First-principles data

a-In–Ga–Zn–O with cation ratio In:Ga:Zn = 3:1:1, Ga atom (bonded to 4 O; 3.27 Å from the defect) at interstitial H (charge -1; as a hydroxyl; nearest metals In at 2.4 Å, In at 2.5 Å, In at 2.9 Å, Ga at 2.9 Å and Ga at 3.3 Å) by r²SCAN (remark: not checked against measurements; a learned potential made the glass; metals trap two of the electrons, and in HSE06 such forms are almost never as stable as charge +1; without the cell's charged background, about 0.2 eV higher per unit of positive charge; with the core hole its sign may differ) → initial-state Ga 1s binding-energy shift (relative to its element's mean in the defect-free film) 0.41 eV, initial-state Ga 1s binding-energy shift (relative to the same atom without the defect) 0.08 eV
bare Co(0001), aniline adsorbed, 0.84 nm² cell by rev-vdW-DF2//r2SCAN+rVV10 (remark: this method missed its lab check on desorption) → molecular adsorption energy (negative if bound) -1.81 eV
tetragonal In in I4/mmm, no. 139, body-centred tetragonal structure, in tension along [110], other stresses relaxed by r²SCAN (remark: in r2SCAN the structure is unstable, or nearly so, even before it's strained) → strain energy (at 1% tensile strain) 0.1 meV/atom, strain energy (at 1.75% tensile strain) 0.4 meV/atom, strain energy (at 2.1% tensile strain) 0.5 meV/atom, strain energy (at 2.5% tensile strain) 0.7 meV/atom
wurtzite GaN in P63mc, no. 186, W interstitial, N↑ − N↓ equivalent to 1 μB at q = +5 and 0 μB at q = +4 by HSE06 (remark: an unsure charge correction; such energies were too low in their lab check) → vertical emission energy if radiative (electron capture at charge +5) 2.20 eV, vertical photoionization energy (hole release from charge +5) 1.01 eV